DFT results

| Compound | Method | Remark | Activation barrier relative to the adsorbed reactant [eV] |
|---|---|---|---|
| dissociation of adsorbed CH3C(CH)CHC(CH2)CH2 into adsorbed CH3C(C)CHC(CH2)CH2 and H on Ru(10-15) | RPBE//rev-vdW-DF2 | - | 0.61 |
| Mo(OH)F4* → MoF4* + OH* on Mo(110) | r²SCAN+rVV10//rev-vdW-DF2 | the same calculation in rev-vdW-DF2 missed its lab check | 0.14 |